Formula & Space group & Case & Method & Remark & Activation energy for N-vacancy-mediated diffusion at equilibrium under Ta-rich conditions, referenced to the most stable site [eV] & Activation energy for N-vacancy-mediated diffusion at equilibrium under N-rich conditions, referenced to the most stable site [eV] \\
\hline
N1 Ta1 & P6̄m2, hexagonal & dissolved Ir, rich limits from the elemental reference phases or the onset of spontaneous vacancy formation, neglecting secondary compound phases & r2SCAN meta-GGA & this method missed its lab check & 7.95 & 15.91 \\